{"formula": "Cr3FeO8Zn2", "sg": "R-3m", "xc": "r2SCAN+U", "principal component of the electric field gradient at the zinc site [×10²¹ V/m²]": 0.20, "Zn-site field-gradient asymmetry parameter": 0.80, "abs(C_Q) for Zn [MHz]": 0.596, "highest NQR transition frequency for Zn [MHz]": 0.163, "principal component of the electric field gradient at the iron site [×10²¹ V/m²]": -1.59, "Fe-site field-gradient asymmetry parameter": 0.13}